First-principles data

Within DD-RSH-CAM, SeS2 (C2, monoclinic) (uniaxial [010] strain of +1.5%) is found to have a calculated smallest direct gap of 3.057 eV.